Simulation summary

crystal, symmetry, system, theory, result
ZnIn2Se4 (zinc indium selenide), #156, -, PET-OMat-S+D3(BJ) (machine-learned potential), lowest ω_opt(Γ) (< 0 if imaginary) 22.09 cm^-1
Co2RhSc3Ge3, #38, "(010) slab, 16.6 Å film", r2SCAN, calculated bandgap 0.00 eV
ordered Cs2CaCl2I0.5Br1.5, #38, -, r2SCAN, volume per atom 38.8 Å³ per atom
OsAl2B2, P4/mbm, -, r2SCAN, D_calc 8.496 g cm⁻³; average nearest-neighbor distance 2.080 Å; lattice parameter a 5.732 Å; unit cell dimension c 3.162 Å; average nearest-neighbor distance around Os (CN = 4) 2.339 Å